Simulation summary

r²SCAN predicts that the scandium osmium boride ScOsB2 [Pnma, No. 62] has an average atomic basin volume of scandium from Bader analysis of 9.7 Å³, an average atomic basin volume of osmium from Bader analysis of 18.1 Å³ and an average atomic basin volume of boron from Bader analysis of 8.7 Å³.
r²SCAN gives BaHo2PdO5 [P4/mbm] an average atomic basin volume of barium from Bader analysis of 21.8 Å³, an average atomic basin volume of holmium from Bader analysis of 12.4 Å³, an average atomic basin volume of palladium from Bader analysis of 15.7 Å³ and an average atomic basin volume of oxygen from Bader analysis of 12.1 Å³.
r²SCAN predicts that intermetallic Sc6ZnBi2 [P-62m, No. 189] has an average atomic basin volume of scandium from Bader analysis of 15.3 Å³, an average atomic basin volume of zinc from Bader analysis of 36.0 Å³ and an average atomic basin volume of bismuth from Bader analysis of 43.1 Å³.
r²SCAN gives SmAu3Al7 [R-3c] an average atomic basin volume of samarium from Bader analysis of 18.5 Å³, an average atomic basin volume of gold from Bader analysis of 35.6 Å³ and an average atomic basin volume of aluminum from Bader analysis of 10.4 Å³.
r²SCAN predicts that Sr2AgAu3 [Cm] has an average atomic basin volume of strontium from Bader analysis of 19.1 Å³, an average atomic basin volume of silver from Bader analysis of 24.3 Å³ and an average atomic basin volume of gold from Bader analysis of 28.8 Å³.
r²SCAN predicts that LaRh2B2N [I4/mmm, No. 139] has an average atomic basin volume of lanthanum from Bader analysis of 18.6 Å³, an average atomic basin volume of rhodium from Bader analysis of 16.4 Å³, an average atomic basin volume of boron from Bader analysis of 5.6 Å³ and an average atomic basin volume of nitrogen from Bader analysis of 13.1 Å³.
r²SCAN gives the strontium bismuth scandium oxide Sr2BiScO6 [Fm-3m, No. 225] an average atomic basin volume of strontium from Bader analysis of 17.4 Å³, an average atomic basin volume of bismuth from Bader analysis of 11.4 Å³, an average atomic basin volume of scandium from Bader analysis of 7.9 Å³ and an average atomic basin volume of oxygen from Bader analysis of 14.3 Å³.
r²SCAN predicts that Sr4Zn3 [R-3m] has an average atomic basin volume of strontium from Bader analysis of 25.5 Å³ and an average atomic basin volume of zinc from Bader analysis of 44.6 Å³.
r2SCAN+rVV10 gives C12H28N6NiO6 [P-1, No. 2] an average atomic basin volume of nitrogen from Bader analysis of 9.3 Å³, an average atomic basin volume of hydrogen from Bader analysis of 5.7 Å³, an average atomic basin volume of nickel from Bader analysis of 9.7 Å³, an average atomic basin volume of carbon from Bader analysis of 7.4 Å³ and an average atomic basin volume of oxygen from Bader analysis of 15.1 Å³.
r2SCAN+rVV10 gives C5H16ClN2O4PPd [P-1, No. 2] an average atomic basin volume of chlorine from Bader analysis of 29.5 Å³.
r2SCAN+U gives Na2PbCuF6 [P21/c] an average atomic basin volume of sodium from Bader analysis of 8.4 Å³, an average atomic basin volume of lead from Bader analysis of 21.6 Å³, an average atomic basin volume of copper from Bader analysis of 9.4 Å³ and an average atomic basin volume of fluorine from Bader analysis of 15.3 Å³.
r²SCAN predicts that the scandium aluminum boride Sc3Al2B2 [Cmmm, No. 65] has an average atomic basin volume of scandium from Bader analysis of 11.2 Å³, an average atomic basin volume of aluminum from Bader analysis of 22.3 Å³ and an average atomic basin volume of boron from Bader analysis of 13.7 Å³.